orthorhombic CdTeY2 in Cmcm, No. 63 by DFT (r2SCAN) -> calculated band gap 0.0 eV
rhombohedral Li3Pd3Tl2 in R3m, No. 160 by DFT (r2SCAN) -> shear modulus 17 GPa, Young's modulus 48 GPa